Calculated properties

We ran r²SCAN on vacancy-mediated Rh diffusion in Al3Sc (Pm-3m, No. 221) (on the Al sublattice, in a pair with one Al vacancy) (remark: this method missed its lab check) and found that its diffusion activation energy at constant vacancy concentration is 1.75 eV.

We ran RPBE ΔSCF on r2SCAN+rVV10 geometries on an N atom (bonded to 2 C and Hf, and to Ti of the surface; one of 2 alike) of intact adsorbed Hf(NMe2)4 on bare (001) surface of C54-TiSi2 (surface coverage 0.64 nm⁻²) (remark: its lab check passed, but had no case like this; the thin slab distorts; the surface is metastable, as it has a lower form) and found that its EB(N 1s) (EF = 0, calibrated to one experimental line) is 398.31 eV.

We ran r²SCAN on an O atom (bonded to 4 Zn; 3.05 Å from the defect) at an O vacancy (charge 0; the missing O was bonded to 4 Zn; nearest metals Zn at 1.6 Å, Zn at 1.7 Å, Zn at 1.7 Å, Zn at 1.9 Å and Zn at 3.7 Å) in amorphous Ga-Zn oxide (Ga:Zn = 1:5) (remark: such values missed their lab check; a learned potential made the glass) and found that its NQCC C_Q for ¹⁷O is -1.90 MHz and its EFG asymmetry parameter η is 0.76.

We ran r²SCAN on Ta (Im-3m) (under a constant hydrostatic pressure of 4 GPa, in tension along [111], other stresses relaxed, stress and strain counted from the hydrostatic state) (remark: not checked against measurements; the structure may change to another form before the highest stress; in r2SCAN an instability sets in before the peak) and found that its tensile σ_ideal (first true-stress peak) is 32.7 GPa and its engineering strain corresponding to the ideal tensile strength is 37.5 %.

When the reaction O-H* + MoF6 → O-MoF5* + HF on amorphous Si2N2O with 1.7 NH2, 3.4 OH and 3.4 NH per nm² (1.18 nm² cell, gas at 10 Pa) is calculated with transition-state theory on optB88-vdW//r2SCAN+rVV10 (remark: not checked against measurements; its edge-sharing tetrahedra may be unusually reactive; one patch of a glass that a learned potential made; the slab has a lower form), the −kB d ln k_des/d(1/T) of the gaseous product at 250 °C is 0.51 eV and the log10 of the first-order rate constant for desorption of the gaseous product in s⁻¹ at 250 °C is 11.0.

When the reaction CH2CCHCCH* → CHCCHCCH* + H* on Mo(321) is calculated with harmonic transition-state theory on r2SCAN+rVV10//rev-vdW-DF2 (remark: the same calculation in rev-vdW-DF2 missed its lab check on barriers), the log₁₀ of the forward rate constant kf (s⁻¹) at 200 °C is 10.3, the log₁₀ of the forward rate constant kf (s⁻¹) at 300 °C is 10.8, the log₁₀ of the forward rate constant kf (s⁻¹) at 400 °C is 11.1, the log10 of the site-normalized backward rate constant in s⁻¹ at unit coverages, 300 °C is 4.7 and the log10 of the fraction of gas-phase collisions with the surface that lead to reaction at 300 °C is 0.0.

When an (110)-oriented 180° domain boundary in polar orthorhombic ZrO2, space group Pca2_1 (with the tetragonal pattern kept and the polar layers in register) is calculated with r2SCAN+rVV10, the d_mean(Zr) inside a domain is 2.160 angstrom, the average length of the bonds formed by Zr at the domain boundary is 2.187 angstrom and the average Zr bond length in the activated state for wall propagation is 2.171 angstrom.

When HfO2 in space group Pca2₁ (No. 29) (in-plane lattice fixed to the polar phase's (001) plane at 0% biaxial strain, most stable orientation of this phase) is calculated with r²SCAN (remark: not checked against measurements), the total energy difference with respect to the Pca2_1 ferroelectric film is 0.0 meV per formula unit.

We ran binary-encounter-Bethe (BEB) theory on Hartree-Fock orbitals with an ωB97M-V threshold on gaseous SnMe2F (name: fluorodimethyltin) (remark: not checked against measurements) and found that its total ionization cross section at an incident electron energy of 10 eV is 0.291 Å², its total ionization cross section at an incident electron energy of 12 eV is 0.689 Å², its total ionization cross section at an incident electron energy of 15 eV is 1.42 Å², its total ionization cross section at an incident electron energy of 20 eV is 3.63 Å², its total ionization cross section at an incident electron energy of 30 eV is 6.91 Å² and its total ionization cross section at an incident electron energy of 50 eV is 9.62 Å².

We ran HSE06-D3(BJ)//r2SCAN+rVV10 on SiH2Cl2 adsorbed on OH-terminated amorphous Al2O3 (7.2 OH nm⁻²) (simulation cell cross-section 1.11 nm²) (remark: not checked against measurements; includes a surface proton's move; one patch of a glass that a learned potential made; the slab has a lower form) and found that its molecular adsorption energy (negative if bound) is -1.24 eV.

When the reaction 1/2 O2(g) → O(surface) on clean Al(111) surface after uptake of 1.2 O atoms/nm² (0.83 nm^2 surface supercell) is calculated with RPBE//r2SCAN+rVV10 (remark: r2SCAN+rVV10 missed its lab check), the integral reaction energy at this coverage, averaged from zero coverage is -3.85 eV.

We ran rev-vdW-DF2 on the reaction 2 RuCl4(g) + 7 SiH4(g) → Ru2Si3(s) + 4 SiCl2(g) + 14 H2(g) (remark: this method missed its lab check, putting depositions too far uphill) and found that its electronic energy change of the reaction, ΔE is -8.24 eV, its ΔrG at 200 °C, pi = 1 bar for every gas is -13.70 eV, its ΔrG at 300 °C, pi = 1 bar for every gas is -14.72 eV and its ΔrG at 400 °C, pi = 1 bar for every gas is -15.77 eV.

When the gas-phase reaction WCl5(OiPr) → WCl4(OiPr) + Cl is calculated with a collision-limit estimate on r2SCAN-D4//PBE0-D3(BJ) (remark: not checked against measurements), the log₁₀ of the upper-bound high-pressure-limit rate coefficient in s⁻¹ at 200 °C is -11.1, the log₁₀ of the upper-bound high-pressure-limit rate coefficient in s⁻¹ at 300 °C is -6.2 and the log₁₀ of the upper-bound high-pressure-limit rate coefficient in s⁻¹ at 400 °C is -2.8.

We ran B3LYP-D4/C-PCM on the second transition state in the aqueous cleavage of the Si-C bond of Si(OH)F2-CH3 (a cluster model of a low-k organosilicate) by HF (3 further explicit waters, etchant at 1 mol/L, associative path; at this point: Si-C breaks and 2 H transfers) and found that its internuclear distance of the scissile Si–C bond to the leaving group is 2.042 angstrom and its absolute value of the imaginary frequency is 1207 cm^-1.

We ran rev-vdW-DF2 on the reaction RhCl(CO)2* + AlH3* → AlH3Cl* + Rh(CO)2* on Al/Rh-terminated RhAl(110) (remark: this method puts whole depositions too far uphill) and found that its reaction energy for separately adsorbed reactants and products is -0.95 eV.

When the reaction [C5HF6O2]* + MoO2Cl2 → Cl* + [C5HF6O2]MoO2Cl* at a full inhibitor layer of hexafluoroacetylacetone (enol) (bound by Hhfac → C5HO2F6* + ½ H2; 2.8 per nm²) on bare TiN(100) (1.78 nm² cell) is calculated with r2SCAN+rVV10 (remark: its electronic state is in doubt), the Mo–O distance between the reacting atoms in the transition state is 2.18 angstrom, the Cl–Ti distance between the reacting atoms in the transition state is 2.34 angstrom and the Mo–Cl distance between the reacting atoms in the transition state is 2.97 angstrom.

When the gas-phase dissociation P(O)H⁺ → PH + O⁺ is calculated with ωB97M-V//ωB97X-D3(BJ) (remark: not checked against measurements; unsure, as CCSD(T) disagrees), the dissociation energy D_0 is 9.43 eV.

When an intermediate of the gas-phase reaction Ru(C2H5)Cp(CO)2 + Si(NH2)4 → Ru(NH2)Cp(CO)2 + Si(NH2)3(CH2CH3) (singlet, with both the old and the new bonds, off the path; second reactant: a molecular model of an amino group; surface modeled: silicon nitride) is calculated with PW6B95-D3(BJ)//ωB97X-D3(BJ) (remark: not checked against measurements), the enthalpy relative to the separated reactants at 298 K is 148.7 kJ mol⁻¹.

When O atom transfer from adsorbed cyclo[C(CH2CH3)(O)CHCHCHCH] to the Ru(0001) surface to leave adsorbed EtCp is calculated with rev-vdW-DF2 (remark: not checked against measurements), the reaction energy for separately adsorbed reactants and products is -1.48 eV.

We ran r2SCAN ΔSCF on r2SCAN+rVV10 geometries on a C atom (in C12H33N4Zr; bonded to 3 H and C; C-C 1.52 Å; one of 3 alike) of reacted Zr(NEtMe)4 (turned into C12H33N4Zr (with H from the slab, on O)) on α-SiO2(0001) (quartz) with 9.7 geminal Si–OH groups per nm² (surface coverage 0.70 nm⁻²) (remark: its lab check passed, but had no case like this; other products may be lower) and found that its C 1s binding energy (referenced to the vacuum level of the adsorbate-free surface, calibrated to one measured line) is 290.04 eV.

We ran ωB97X-D3(BJ) on gaseous Ni(C2H4)(CO)2⁺ (doublet, cation of: dicarbonyl(ethylene)nickel) and found that its shortest center-to-ligand Ni-C distance is 1.955 angstrom, its max. central atom-ligand distance d(Ni-C) is 2.245 angstrom, its angle subtended at Ni by two C atoms is 102 deg, its smallest C-Ni-C2H4 angle is 113 degrees and its largest C-Ni-C2H4 angle is 145 degrees.

When an O atom (bonded to 1 In, 1 Ga and 1 Zn; 2.98 Å from the defect) at an O vacancy holding one H (charge -1; as H on metal; the missing O was bonded to 2 In, 1 Ga and 1 Zn; nearest metals Zn at 1.9 Å, Ga at 2.0 Å, In at 2.6 Å, In at 2.8 Å and Ga at 3.2 Å) in low-density a-InGaZnO4 (ρ = 5.53 g/cm³) is calculated with r²SCAN (remark: not checked against measurements; a learned potential made the glass; metals trap two of the electrons, and in HSE06 such forms are almost never as stable as charge +1; without the cell's charged background, about 0.2 eV higher per unit of positive charge; with the core hole its sign may differ), the initial-state O 1s core-level shift (CLS) from the mean O binding energy in the defect-free film is 0.03 eV and the defect-induced initial-state shift in the O 1s binding energy of the same atom is 0.28 eV.

We ran r²SCAN on a C(i)-H(i) pair in 4H-CSi (4H polytype, charge -1, C1 symmetry, atom: the defect's H, with 1 C as neighbours) (remark: further local modes may be missing) and found that its highest single-atom vibrational wavenumber with all other atoms frozen is 2881 cm^-1, its second-highest vibrational wavenumber from the single-atom partial Hessian (all other atoms frozen) is 1413 cm^-1 and its Einstein wavenumber along the softest principal axis (all other atoms fixed) is 1068 cm^-1.

We ran ωB97M-V/SMD//B3LYP-D4 on the third transition state in the aqueous cleavage of the Si-N bond of Si(NH2)3-NHBH2 (a cluster model of SiBN) by HF with H3O⁺ (3 further explicit waters, etchant at 1 mol/L, its parts already together, associative path; at this point: 2 H transfers) and found that its WBI of the Si–N bond to the leaving group is 0.74, its IAO partial charge of the central Si is 1.77 e and its IAO-derived partial atomic charge on the N being displaced is -0.94 e.

When (dimethylamino)trimethylsilane adsorbed on Si(100)-(2×1), with one H on each dimer atom (1.18 nm² cell, gas at 10 Pa) is calculated with transition-state theory on optB88-vdW//r2SCAN+rVV10 (remark: not checked against measurements), the log10 θeq of the intact molecule at 250 °C, neglecting reactions is -7.7.

We ran scalar-relativistic MP2 on a neutral Ga atom interacting with a neutral Te atom in vacuum (zero of energy at infinitely separated atoms, lowest electronic state obtained) (remark: not checked against measurements) and found that its two-body interaction energy at 1.4 Å separation is 28.09 eV, its two-body interaction energy at 1.5 Å separation is 17.41 eV, its two-body interaction energy at 1.6 Å separation is 10.22 eV, its two-body interaction energy at 1.8 Å separation is 2.114 eV, its two-body interaction energy at 2 Å separation is -1.381 eV and its two-body interaction energy at 2.2 Å separation is -2.642 eV.

We ran rev-vdW-DF2 on the reaction HfNBr* → HfN* + Br* on Hf/N-terminated HfN(100) (remark: this method missed its lab check; the program warned about an electronic state) and found that its activation energy from the adsorbed reactant is 0.52 eV.

We ran RPBE on r2SCAN geometries on Sn_i in amorphous Ta50N32O18 (atom relaxed after insertion at the largest voids, unweighted mean over sites) (remark: not checked against measurements; a learned potential made the glass) and found that its solution energy referenced to bulk Sn is 1.83 eV.

When gaseous Ti(C5Me5)(OMe)3⁺ (doublet, cation of: trimethoxo(pentamethylcyclopentadienyl)titanium) is calculated with ωB97X-D3(BJ), the energy of zero-point vibrations is 9.478 eV.

We ran rev-vdW-DF2//r2SCAN+rVV10 on the reaction H2O(g) → O(surface) + H2(g) on initially bare RuAl(110), after adsorbing 8.0 O per nm² (1.00 nm² cell) (remark: r2SCAN+rVV10 missed its lab check; a rebuilt layer, which a real surface needn't reach; r2SCAN+rVV10's magnetism here may be an artefact) and found that its integral reaction energy at this coverage, averaged from zero coverage is -1.24 eV.

We ran DLPNO-CCSD(T)/CBS//B3LYP-D4 plus ωB97M-V/SMD solvation on the aqueous oxidation of the Si-H bond of Si(OSiH3)(SiH3)(OH)-H (a cluster model of silicon with oxygen) by H2O2 (with 3 extra water molecules treated explicitly, 1 mol L⁻¹ etchant, oxidation via a multistep mechanism) (remark: this method missed its lab check) and found that its free energy of activation ΔG_act (25 °C, max. rise from reactants or any prior minimum) is 112.9 kJ mol⁻¹ and its log10(k_Eyring/s⁻¹) per bond at 25 °C with 1 mol/L etchant is -7.0.

We ran r2SCAN-D4/SMD//B3LYP-D4 on neutral aqueous hydrolysis of GeCl(OH)2–OGeH3 (a cluster mimicking GeO2) at the Ge–O bond (pure water, 3 explicit water molecules added, via the associative pathway) (remark: this method missed its lab check; the change with temperature is unreliable) and found that its log10 k (Eyring, per bond, k in s⁻¹, 80 °C, pure water) is 7.7 and its log10 k (Eyring, per bond, k in s⁻¹, 160 °C, pure water) is 7.1.